Simulation summary

transition-state theory on HSE06-D3(BJ)//r2SCAN+rVV10 predicts that the reaction O-H* + Ru(tmm)(CO)3 → O-Ru(CO)3(tmm·H)* (Ru(tmm)(CO)3 = tricarbonyl(trimethylenemethane)ruthenium) at a full inhibitor layer of acetic acid (bound by AcOH + OH* → C2H3O2* + H2O; 3.4 per nm²), less one molecule per cell, on amorphous WO3 with 4.1 OH per nm² (a model of tungsten's native oxide) (1.46 nm² cell, gas at 10 Pa) (remark: not checked against measurements; from a constrained structure, not a true saddle; one patch of a glass that a learned potential made; the product can fall back, so it assumes a further step that takes 1 s; with estimated vibrations) has a log10(net TOF / s⁻¹) at 150 °C, without competing reactions of -7.0, a log10(net TOF / s⁻¹) at 250 °C, without competing reactions of -8.3 and a log10(net TOF / s⁻¹) at 350 °C, without competing reactions of -9.2.